{"compound": "SrNiGe2", "space_group": "P2/m", "system": "neutral Ge vacancy (site 3 of 3), 32-atom cell, from the pure elements", "method": "PBEsol", "formation enthalpy [eV]": 1.86}
{"compound": "Co2 Ni2 Pd1", "space_group": "R-3m, rhombohedral", "method": "r²SCAN+rVV10", "remark": "doubtful: it includes the strain energy of another functional's geometry", "formation energy [eV atom⁻¹]": 0.06}
{"compound": "(010)-oriented Ba1 O2 Zn1 surface", "space_group": "Pna21, orthorhombic", "system": "11.0 Å film", "method": "HSE06", "⟨dNN⟩ [Å]": 2.067, "vertical distance between the film's topmost and bottommost nuclei [Å]": 9.611, "shortest interatomic distance [Å]": 1.881}
{"compound": "MgAgSn", "space_group": "F-43m", "method": "PET-MAD-S 1.6 (machine-learned potential)", "remark": "without LO-TO splitting", "top zone-centre optical mode [cm⁻¹]": 198}
{"compound": "(100)-oriented Hg1 Pb2 S3 surface", "space_group": "C2/m, monoclinic", "system": "12.0 Å film", "method": "r²SCAN+SOC", "CBM depth below vacuum [eV]": 3.55}
{"compound": "Ti4N5", "space_group": "I4/m", "system": "(100) surface, 9.9 Å film", "method": "r²SCAN", "⟨dNN⟩ [Å]": 1.939, "vertical distance between the film's topmost and bottommost nuclei [Å]": 9.361, "shortest interatomic distance [Å]": 1.823}
{"compound": "Ba3 Hf2 In1 O9", "space_group": "P-3m1, trigonal", "method": "r²SCAN", "density of states N(E) averaged over approximately EF ± 0.4 eV [states/eV per atom]": 0.711}
{"compound": "Cl6 Po1 Rb2", "space_group": "I4/m, tetragonal", "system": "tellurium replacing polonium (Te_Po), 1 in 4", "method": "PET-MAD-S 1.6 (machine-learned potential)", "ΔE_sub [eV]": 0.73}
{"compound": "Nb2W", "space_group": "I4/mmm", "system": "(001) surface, 4.9 Å film", "method": "r²SCAN", "WF [eV]": 3.51}
{"compound": "Hf2 In4 O12 Sn1", "space_group": "P1, triclinic", "method": "r²SCAN", "electron effective mass [m_e]": 0.29}
{"compound": "Ba1 Sc2 Te4", "space_group": "Cmcm, orthorhombic", "method": "PBEsol", "remark": "doubtful: it relaxed to a cell whose proportions differ from the given one's by over 8%", "computed gap between the highest occupied and lowest unoccupied levels [eV]": 0.000}
{"compound": "Bi1 Cr1 S3", "space_group": "P-1, triclinic", "system": "tin replacing bismuth (Sn_Bi), 1 in 6", "method": "r²SCAN+rVV10", "ΔE_sub [eV]": -0.18}
{"compound": "Nb5W4Al", "space_group": "P4/mmm", "system": "(101) surface, 6.4 Å film", "method": "HSE06", "density of states N(E) averaged over approximately EF ± 0.2 eV [states/eV per atom]": 0.678}
{"compound": "Al2SnWO8", "space_group": "Cm", "system": "neutral Al interstitial, 36-atom cell", "method": "HSE06", "remark": "doubtful", "computed maximum bandgap in the neighbourhood of the Fermi energy [eV]": 1.172}
{"compound": "M-YTaO4", "space_group": "C2/c, monoclinic", "system": "niobium replacing yttrium (Nb_Y), 1 in 4", "method": "PBEsol", "cell spin magnetic moment [μ_B]": 2, "maximum site-projected spin moment [μ_B]": 1.005}
{"compound": "Cl2 Sc2 Se1 Te1", "space_group": "C2/c, monoclinic", "method": "SG4", "remark": "doubtful: it includes the strain energy of another functional's geometry", "ScSeCl–ScTeCl mixing energy (Pmmn endmembers as reference) [meV/atom]": 7.119}